Simulation summary

Task: estimate the r2SCAN+rVV10 result for a neutral Pb-on-S antisite in MgPb$_2$S$_2$Se (P$\bar{3}$m1, No. 164) (24 atoms per supercell) (remark: doubtful: the moment doesn't fit the electron count, so bands are partly filled on this k-mesh).
Answer: total spin magnetic moment of the cell 1.889 μB and maximum atom-resolved spin moment 0.462 μB

Q: What does hybrid DFT (HSE06) give for Fe$_2$Pd$_8$Al (C2/m, No. 12)?
A: The net magnetic moment μ is 0.76 μB per atom.